Computed values

| Formula | Symmetry | System | Theory | Remark | Result |
|---|---|---|---|---|---|
| Cr2ZnGa | I4/mmm | - | DFT (PBEsol) | doubtful | near-Fermi-level density of states (DOS, window half-width ≈ 0.4 eV) 0.761 states/eV per atom; Hill-averaged shear modulus GH 42.01 GPa; Young's modulus E in the Hill approximation 110.8 GPa; maximum zone-centre phonon frequency ω_max of the modelled cell 302.7 1/cm; highest spin magnetic moment among all atomic sites 1.312 μB; VRH Poisson's ratio 0.319 |
| BaAl2TiO6 | P4/mmm | cell parameters taken from BaAl2HfO6 | LAK | - | computed E_gap 0.65 eV |